Computed values

Sulfur-site oxygen in KTaS5 (P2_1/c) (4e site at (0.2, 0.22, 0.81), most favorable growth conditions for the defect) was studied in r2SCAN with HSE06 band edges, where its formation energy with Fermi level at valence band top (charge +1) equals 1.34 eV, its formation energy with Fermi level at valence band top (charge 0) equals 1.48 eV, its formation energy with Fermi level at valence band top (charge -1) equals 3.33 eV and its formation energy with Fermi level at valence band top (charge -2) equals 4.76 eV.

The (111) surface of Ag4SiO4 (P42/n) (ending in O over Ag, from the bulk band edges) was studied in r2SCAN, where its ionization potential equals 5.81 eV.

Within r2SCAN, the (111) face of Ti3ZnC (Pm-3m) (top layer Ti3Zn, then C) is found to have a work function of 4.29 eV.

Within r2SCAN, the neutral carbon vacancy in Ti3TaC4 (Cmmm) (4i site at (0, 0.25, 0), C-rich conditions) is found to have a unrelaxed formation energy of 1.50 eV and a change of net moment of 0.0 μB.

The (010) face of La3Pd5Si (Imma) (top layer LaPdSi, then 2 Pd) was studied in r2SCAN, where its work function equals 3.48 eV.

A complex of silicon-site phosphorus and oxygen-site nitrogen in alpha-quartz SiO2 (P3_221) was studied in r2SCAN, where its binding energy (positive if they attract) (N_O(0) + P_Si(+1) → N_O–P_Si(+1)) equals 0.37 eV and its binding energy (positive if they attract) (N_O(-1) + P_Si(+1) → N_O–P_Si(0)) equals 2.41 eV.

Within r2SCAN with HSE06 band edges, Li on Be's site in Ag2BeGeS4 (I-4) is found to have a unpaired electrons (charge 0) of 1 and a unpaired electrons (charge -1) of 0.00.

Within r2SCAN, the (11-20) face of ZnS (P3m1) (top layer ZnS, then ZnS) is found to have a surface energy of 0.54 J/m².

Within r2SCAN, the (100) surface of Ir3Sn7 (Im-3m) (ending in IrSn2 (out of IrSn4) over Ir4Sn4) is found to have a work function of 4.30 eV.

Within r2SCAN, the neutral niobium vacancy in γ-Nb4N3 (I4/mmm) (4e (0, 0, 0.26), Nb-rich environment) is found to have a formation energy of 1.71 eV.

Within r2SCAN, the (0001) face of Hf2TlC MAX phase (top layer Hf, then C and, on the other side, top layer Tl, then Hf) is found to have a mean surface energy of 1.80 J/m² and a mean tensile surface stress averaged over directions of 3.0 N/m.

Within DD-RSH-CAM, the phosphorus vacancy in BaCaZnP2 (Cmc2_1) (Wyckoff position 4a (0, 0.45, 0.51)) (remark: further charges may be stable) is found to have a transition level above valence band (+2/+1) of 0.53 eV, a transition level below conduction band (+2/+1) of 0.74 eV, a transition level above valence band (+1/0) of 1.25 eV and a transition level below conduction band (+1/0) of 0.02 eV.

The (101) face of L10 NiCu (P4/mmm) (top layer NiCu, then NiCu) was studied in r2SCAN, where its moment within spheres of topmost atoms (Ni) equals 0.72 μB.

Within r2SCAN with HSE06 band edges, sodium-site magnesium in burpalite (Na2CaZrSi2O7F2) (4e site at (0.11, 0.07, 0.12), most favorable growth conditions for the defect) is found to have a formation energy with Fermi level in mid gap of -0.79 eV.

Ga vacancy in Ga4SnS7 (Pc) (site 2a at 0.5 0.07 0.0) was studied in r2SCAN with HSE06 band edges (remark: further charges may be stable), where its zero phonon line (electron capture at charge -2) equals 1.33 eV, its relaxation energy (electron capture at charge -2) equals 0.57 eV, its mean phonon energy (electron capture at charge -2) equals 28 meV, its lower bound on the Huang Rhys factor (electron capture at charge -2) equals 20.5, its classical barrier to nonradiative capture (electron capture at charge -2) equals 0.26 eV and its emission peak if radiative (electron capture at charge -2) equals 0.77 eV.

A complex of gallium-site silicon and gallium-site scandium in GaN was studied in r2SCAN, where its binding energy (positive if they attract) (Sc_Ga(0) + Si_Ga(+1) → Sc_Ga–Si_Ga(+1)) equals 0.10 eV.